Simulation summary

Crystal & Space group & System & Theory & Remark & Result \\
\hline
α-aluminium oxide & - & Ta-on-Al substitution, charge -3, spin 1/2, about C1 symmetry, nucleus: Al with 6 O at 1.86 to 2.07 Å, 3.59 Å from the atom with the most spin & PBEsol on HSE06 geometries & this charge is never the stable one; the isotropic part lacks core polarization & a_iso(²⁷Al) 13.2 MHz; b(²⁷Al) = (A∥ − A_iso)/2 0.89 MHz \\
In/Nb(110), single adatom at a close-packed step & - & - & RPBE & the same calculation in r2SCAN+rVV10 missed its lab check on barriers; the slab's magnetism may be an artefact & energy barrier for adatom hops across the upper terrace 0.064 eV; diffusion barrier for hopping along the lower step edge 0.213 eV; energy barrier for an adatom at the upper step edge to hop down to the lower terrace 0.473 eV; additional step-edge barrier for hopping down, taken as descent saddle energy minus terrace saddle energy 0.378 eV; Eex for descent of the step (from the upper edge) 0.691 eV; Ehrlich–Schwoebel barrier for exchange (step-descent saddle energy minus terrace saddle energy) 0.596 eV \\
tantalum monocarbide (TaC) & Fm-3m & free-standing [110] NW (diameter 0.42 nm), 4-atom Ta2C2 repeat unit & RPBE on rescaled r2SCAN geometries & - & largest atomic moment, m_max 0.46 Bohr magnetons; lowest site magnetic moment (largest moment taken as positive) -0.04 Bohr magnetons; summed site magnetic moments Σm_i per 4-atom cell 0.84 Bohr magnetons \\
amorphous mixed oxide of indium, gallium and zinc in the atomic proportions 2:3:1 & - & O atom (bonded to 1 In, 2 Ga and 1 Zn; 3.64 Å from the defect) at interstitial H (charge +1; as a hydroxyl; nearest metals Ga at 2.5 Å, In at 2.7 Å, In at 2.9 Å, Zn at 3.1 Å and Ga at 3.1 Å) & LAK on r2SCAN geometries & such values missed their lab check; a learned potential made the glass; the sign means little, as η is near 1 & nuclear quadrupole coupling constant C_Q of ¹⁷O -1.35 MHz \\